* Mg8Sr3Er in P-4m2: HSE06 (remark: doubtful: it includes the strain energy of another functional's geometry) ΔH_mix relative to Mg2Sr (Fd-3m) and Mg2Er (Fd-3m) 67.86 meV per atom
* Mg4SrEr in I-4m2: r²SCAN+SOC (remark: doubtful: it includes the strain energy of another functional's geometry) ΔH_mix relative to Mg2Sr (Fd-3m) and Mg2Er (Fd-3m) 28.55 meV per atom